Compound	Case	Functional	Length of the breaking C-H bond in the transition state [Å]	ν‡ (magnitude of the imaginary frequency, fixed slab) [cm⁻¹]	q_ads(TS), net Bader charge [e]	Zero-point energy correction to the forward activation energy [eV]
the reaction CH3CH2OH* → CH2CH2OH* + H* on Rh(111) precovered with 1.9 (MeCp) per nm²	1.57 nm² cell	rev-vdW-DF2	1.49	912	-0.06	-0.15